Computed values

At the r2SCAN level, AuHfN (Pmmn) shows an elastic stiffness C44 of 27.1 GPa, an elastic stiffness C55 of 28.8 GPa and an elastic stiffness C66 of 161 GPa.
At the r2SCAN level, LaMn2B6 (Immm) shows a logarithmic volume derivative of the magnetic moment of 1.84 and a K of 191 GPa.
According to r2SCAN, hexagonal Fe4Ni3 (P6/mmm, no. 191) has a wavelength at the reflectance minimum of 550 nm and a reflectivity at the dip of 58 %.
At the HSE06 level, monoclinic LiMgBrCl2 (P2_1/m, no. 11) shows a computed E_g^dir of 6.30 eV, a bandgap calculated with spin–orbit coupling (SOC) of 6.17 eV and a computed direct band gap with SOC of 6.17 eV.